U2N2Te in I4/mmm, S_N center, 1 in 10 | r2SCAN meta-GGA | near-Fermi-level density of states (DOS, window half-width ≈ 0.4 eV): 0.683 states/eV per atom | spin polarization near the Fermi level: 99.60 % | total magnetic moment per cell: 21 Bohr magnetons | highest spin magnetic moment among all atomic sites: 2.154 Bohr magnetons
tetragonal Cu$_{4}$Nb$_{4}$Si$_{4}$Ta in I4/m, #87, V$_{Si}$[0], 26-site supercell, all Δμ = 0 relative to the elemental phases | DFT-LDA (remark: doubtful: it includes the strain energy of another functional's geometry) | energy of formation: 4.18 eV
trigonal BaMnO$_{8}$S$_{2}$ in P321, #150, O$_{i}$[0], 36-site supercell, all Δμ = 0 relative to the elemental phases | HSE06 hybrid DFT (remark: doubtful: it includes the strain energy of another functional's geometry) | energy of formation: 2.31 eV
CsCl-type AgLa in Pm$\bar{3}$m, #221, Pd$_{Ag}$, 1 in every 16 substituted | r2SCAN+SOC | near-Fermi-level density of states (DOS, window half-width ≈ 0.4 eV): 0.954 states/eV per atom
tetragonal Cl$_{3}$CsSr in P4/mbm, #127, (100) slab, 15.5 Å thin film | r2SCAN meta-GGA | surface energy per unit area: 0.27 J/m^2
Ca5TaN4F2 in Amm2, neutral N vacancy (5-fold site), 36-atom cell | r2SCAN meta-GGA (remark: doubtful: a missing or small moment may come from starting with too little spin, or none) | near-Fermi-level density of states (DOS, window half-width ≈ 0.4 eV): 0.192 states/eV per atom
tetragonal AgInTiZn in P4mm, #99, (110) slab, 4.2 Å thin film | HSE06 hybrid DFT (remark: doubtful: it includes the strain energy of another functional's geometry) | surface energy per unit area: 1.13 J/m^2
C-type O$_{3}$Y$_{2}$, Cd$_{Y}$ (site 1 of 2), 1 in every 16 substituted | MACE-MPA-0 (machine-learned potential) | substitutional energy: 6.81 eV